First-principles data

Compound & Symmetry & Method & Result \\
\hline
LaAlGe & I41md & DFT-r2SCAN & field gradient Vzz (La) 1.81 ×10²¹ V/m²; field gradient's asymmetry (La) 0.80; quadrupole coupling size (La) 9.02 MHz; highest NQR line (La) 1.80 MHz; field gradient Vzz (Al) -0.87 ×10²¹ V/m²; field gradient's asymmetry (Al) 0.43 \\
U₃Ba₄LiO₁₂ & Im3̄m & r²SCAN+U shifted to the HSE06 gap & refractive index at long wavelengths 1.98; electronic permittivity 3.91; refractive index at 589 nm 2.02; Abbe number 37; onset of direct absorption at 1 per μm 4.66 eV; theoretical onset above band gap 0.84 eV \\
Sn₂Au₂Y & P2₁/m & DFT-r2SCAN & nearest neighbours (Au–Sn) 2.73 Å; nearest neighbours (Y–Au) 2.94 Å \\
CuZrHfGe₄ & Cmcm & DFT-r2SCAN & quadrupole coupling size (Zr) 0.846 MHz; highest NQR line (Zr) 0.233 MHz; field gradient Vzz (Cu) 1.42 ×10²¹ V/m²; field gradient's asymmetry (Cu) 0.01; quadrupole coupling size (Cu) 7.57 MHz; highest NQR line (Cu) 3.79 MHz \\